r2SCAN run on Cs5Ni4O9 (Imm2) finished: volume per atom = 22.6 A^3/atom
HSE06 run on LaVO4 (Cmcm) finished: calculated direct gap Eg^dir = 4.74 eV
PBE run on HgAs (Cmce), spin-restricted finished: calculated direct gap Eg^dir = 1.21 eV
r2SCAN+rVV10 run on Lu3Y2P4 (R-3m) finished: theoretical density = 6.62 g/cm³, cohesive energy Ec = 5.67 eV per atom, Fermi-level density of states = 0.361 per eV per atom
PBE run on CaZrGeO5 (C2/c) finished: formation energy per atom = -2.72 eV per atom
HSE06 run on β-CuI (P-3m1) finished: calculated band gap Eg = 2.90 eV; vs expt.: CuI (zincblende, F-43m): band gap 3.1 eV
r2SCANh run on Pb2HfTiO6 (P4mm) finished: calculated band gap Eg = 2.78 eV
r2SCAN run on MgNi3GeSe2 (R-3m) finished: theoretical density = 6.43 g/cm³, energy above the lowest-energy combination of other phases = 239 meV/atom, cohesive energy Ec = 3.92 eV per atom, Fermi-level density of states = 0.40 per eV per atom